Calculated properties

## OSG network (SiCOH) of composition Si27C18O45H54 with 1.5 silicon atoms per CH3 group, reaction Si-CH3 + HF → Si-F + CH4 of one molecule with one Si-CH3 bond, at one 1.84 Å bond picked as typical, with the attacked Si bonded to 3 O and 1 C, and the leaving C to 3 H and 1 Si at angles of 110°, 111° and 111° to the bond
transition-state theory on r2SCAN+rVV10 results
remark: not checked against measurements; the glass is a bond-switching model; no tunnelling or back reaction
log10(A/s⁻¹) at 25 °C (ZPE term included in A): 13.6
log10 of the rate constant in s⁻¹ from the pre-reaction complex at 400 °C: -1.3
log10 of the reaction rate per bond in s⁻¹ at 400 °C, in equilibrium with the gas at 1 bar: -4.9
log10(A/s⁻¹) at 400 °C (ZPE term included in A): 12.7
log10 of the rate constant in s⁻¹ from the pre-reaction complex at 900 °C: 4.4
log10 of the reaction rate per bond in s⁻¹ at 900 °C, in equilibrium with the gas at 1 bar: -0.4

## the reaction Hf(NH)Cl* → HfNCl* + H* on Hf/N-terminated HfN(100)
optB88-vdW//rev-vdW-DF2 results
remark: the same calculation in rev-vdW-DF2 missed its lab check; the program warned about an electronic state; the barrier may be too low, as DFT didn't follow the whole path
activation barrier relative to the adsorbed reactant: 1.17 eV

## amorphous ternary oxide containing indium and gallium in a mole ratio of 1 to 1, Ga atom (bonded to 4 O; to 5 O without the defect; 2.48 Å from the defect) at interstitial H (charge -1; as a hydroxyl; nearest metals Ga at 2.4 Å, Ga at 2.5 Å, In at 2.7 Å, In at 2.7 Å and Ga at 2.7 Å)
HSE06 on r2SCAN geometries results
remark: such values missed their lab check; a learned potential made the glass; metals trap two of the electrons, and in HSE06 such forms are almost never as stable as charge +1; includes a lasting rearrangement of the glass
C_Q(⁷¹Ga): 18.9 MHz

## Cu [Fm-3m], under a constant hydrostatic pressure of 8 GPa, in tension along [100], other stresses relaxed, stress and strain counted from the hydrostatic state
RPBE results
remark: past the first instability in r2SCAN
σ_true (tension, ε = 40%): 29.8 GPa
σ_true (tension, ε = 42.5%): 29.7 GPa
σ_true (tension, ε = 45%): 29.4 GPa
σ_true (tension, ε = 47.5%): 28.9 GPa

## amorphous HfO2 with 6.7 OH per nm², reaction OH* + AcOH → OAc* + H2O (AcOH = acetic acid), 1.19 nm² cell
ωB97M-V//r2SCAN+rVV10 results
remark: r2SCAN+rVV10 missed its lab check on barriers; one patch of a glass that a learned potential made
barrier height measured from the adsorbed state: 0.27 eV
ΔE‡ relative to the separated reactants: -1.04 eV

## bare GaN(10-10), etch step *NH + HBr(g) → Br (on 1 Ga) + *NH-H (HBr splitting its H-Br bond; once the site has reacted with 1 HBr), 0.99 nm² cell
r2SCAN+rVV10 results
remark: not checked against measurements
barrier height ΔE‡ above the adsorbed pre-reaction complex: 0.43 eV
saddle-point energy relative to the separated-reactant asymptote: -0.10 eV
ΔE‡_rev: 1.64 eV

## CoSi2-on-CoSi2(111) thermal ALD (Si-terminated starting surface, Co2(CO)8 pulse then SiH4 pulse), doses: 10 Pa for 2 s then 100 Pa for 10 s, with 5 s purges
a mean-field microkinetic model on rev-vdW-DF2 (worse than guessing on published processes) results
remark: this model missed its lab check; growth from the precursor alone may be false; the model has no sink for the precursor's carbon, so any that stays limits growth; unlimited, CVD-like growth from an endless supply of gas, with solid C favoured
net number of Co atoms deposited per unit area per cycle at 400 °C: 13 atoms/nm²
net number of Si atoms deposited per unit area per cycle at 400 °C: 26 atoms/nm²

## N2 on a (2×1)-O overlayer at threefold hollows on Mo(110), θ_O = 1/2 ML, coverage 0.89 per nm², intact
vdW-DF2 results
shortest N_ads–Mo_surf bond distance: 2.29 angstrom

## an O vacancy holding one H in amorphous Ga-Zn oxide (Ga:Zn = 5:1), charge +1, with H bonded to Ga at 1.62 Å, Ga at 1.69 Å, and 2.39 Å from the nearest O
DFT-r2SCAN results
remark: a learned potential made the glass; this method's wavenumbers just missed their lab check
highest harmonic vibrational frequency of H: 1898 cm^-1
Q_B(H): -0.46 e

## Pca2_1 ZrO2:(La,Al) with 6.25% La and 6.25% Al on the cation sublattice and 3.12% charge-compensating V_O on the O sublattice, stress-free, one quasi-random Zr28La2Al2O62 cell, uniform polarization reversal with the polar and spacer layers swapping roles
r2SCAN+rVV10 results
remark: not checked against measurements; the polar phase is strongly distorted; includes an atom's hop to another site
ferroelectric switching barrier: 28.8 meV per formula unit
energy of the switched state referenced to the as-built state, dopants staying on the same sites: 22.3 meV per formula unit
ferroelectric polarization P_s along c, half of the total reversal 2P_s: 41.8 μC cm⁻²

## dissociative ionization of gas-phase GeCl2I by electron impact to give GeClI⁺ + Cl + 2e⁻
B2GP-PLYP-D3(BJ)//ωB97X-D3(BJ) results
remark: not checked against measurements
thermochemical threshold at 0 K: 11.44 eV

## the aqueous cleavage of the Si-Ge bond of Si(GeH3)(OH)2-GeH3 (a cluster model of SiGe) by HF with H3O⁺, 3 further explicit waters, etchant at 1 mol/L, its parts already together, associative path
ωB97M-V/C-PCM//B3LYP-D4 results
remark: this method missed its lab check; ωB97M-V's barriers for Ge and SiGe are far above those from measured etch rates
free energy of activation ΔG_act (25 °C, max. rise from reactants or any prior minimum): 94.5 kJ mol⁻¹
log10(k_Eyring/s⁻¹) per bond at 25 °C with 1 mol/L pre-associated etchant: -3.8

## gas-phase reaction WCl5(OtBu) → WCl5 + OtBu
a collision-limit estimate on ωB97M(2)//PBE0-D3(BJ) results
remark: not checked against measurements; spin-orbit coupling is treated only roughly
log10 of the upper limit to the high-pressure-limit rate constant (s⁻¹) at 200 °C: -13.3
log10 of the upper limit to the high-pressure-limit rate constant (s⁻¹) at 300 °C: -7.6
log10 of the upper limit to the high-pressure-limit rate constant (s⁻¹) at 400 °C: -3.5

## CCHC* → CHC* + C* on Rh(111)
harmonic transition-state theory on RPBE//rev-vdW-DF2 results
log10(k_1/s⁻¹), forward step, T = 200 °C: 1.6
log10(k_1/s⁻¹), forward step, T = 300 °C: 3.7
log10(k_1/s⁻¹), forward step, T = 400 °C: 5.2
log10 of the site-normalized backward rate constant in s⁻¹ at unit coverages, 300 °C: 3.4

## gas-phase reaction Hf(NH2)3(NMe2) → Hf(NH2)3 + NMe2
a collision-limit estimate on ωB97M-V//PBE0-D3(BJ) results
remark: not checked against measurements; a structure keeps a stray imaginary mode
log10 of the upper limit to the high-pressure-limit rate constant (s⁻¹) at 200 °C: -23.6
log10 of the upper limit to the high-pressure-limit rate constant (s⁻¹) at 300 °C: -16.1
log10 of the upper limit to the high-pressure-limit rate constant (s⁻¹) at 400 °C: -10.9

## CH3CHCHCH2 adsorbed on Ir(211)
RPBE//rev-vdW-DF2 results
remark: the same calculation in rev-vdW-DF2 missed its lab check
formation energy relative to CH4(g) and H2(g): 2.66 eV